Calculated properties

At the PET-OMat-S (machine-learned potential) level, MnCo6Pt [P4/mmm] shows a ΔH_f of 0.0 eV/atom. At the PBEsol+D3(BJ) level, orthorhombic Hg5S2Se2Te [C222, #21] shows a calculated E_g of 0.0 eV.